DFT results

Formula	Theory	Result
P_S in free-standing monolayer 2H-WS2 under 2% biaxial compressive strain	r2SCAN+rVV10	most stable charge with Fermi level in mid gap -1 e
Ni on W's site beside an adatom of H in free-standing monolayer 2H-WSe2	rev-vdW-DF2	most stable charge with Fermi level in mid gap 0.00 e
W atom at an interstitial site inside a suspended 2H-MoS2 monolayer	rev-vdW-DF2	most stable charge with Fermi level in mid gap 0.00 e
NO on P's site in free-standing monolayer phosphorene	dielectric-dependent range-separated hybrid r2SCAN	most stable charge with Fermi level in mid gap 0.00 e; only stable charge 0.00 e